Computed values

Calculations on the etch step (*O)3SiF + HF(g) + NH3(g) → (*O)2SiF2 + *OH + NH3(g) (HF breaking the Si-O back bond, with NH3 as the proton's relay) on α-SiO2 (cristobalite) (101) functionalized with 4.9 NH2 groups per nm² (1.63 nm² cell) with rev-vdW-DF2//r2SCAN+rVV10 (remark: not checked against measurements; the surface is metastable, as it has a lower form) yield a ΔE_ads of the co-adsorbed reactant pair (negative if favorable) of -1.20 eV, a ΔE_rxn with reactants and products at infinite separation of 0.09 eV, an energy of the separated products relative to the separated reactants for the best site found of -0.42 eV and a ΔE_rxn from isolated reactants to adsorbed products (before desorption) of -0.30 eV.